DFT results

| Compound | Space group | Theory | Elastic constant C44 [GPa] | Poisson's ratio (Hill average) | Longitudinal speed of sound in a polycrystal [km/s] | Transverse speed of sound in a polycrystal [km/s] | Elastic Debye temperature [K] |
|---|---|---|---|---|---|---|---|
| SrSnSe2 | R-3m | PET-OMAD-S (machine-learned potential) | 41.16 | 0.270 | 3.966 | 2.226 | 241.5 |
| tetragonal Ti2CuIn | P4/mmm, no. 123 | PET-OMat-S (machine-learned potential) | 81.86 | 0.341 | 4.673 | 2.297 | 299.9 |
| tetragonal NiCo2Pt | P4/mmm, no. 123 | SevenNet-l3i5 (machine-learned potential) | 113.3 | 0.314 | 5.289 | 2.753 | 398.5 |
| LaPt4Pd | P-6m2 | PET-MAD-S 1.6 (machine-learned potential) | 58.26 | 0.323 | 4.074 | 2.083 | 262.3 |